Calculated properties

Crystal & Space group & Functional & Calculated band gap including spin-orbit coupling [eV] \\
\hline
Sr2Pt4AgGe3 & P-4m2 & r2SCAN & 0.00 \\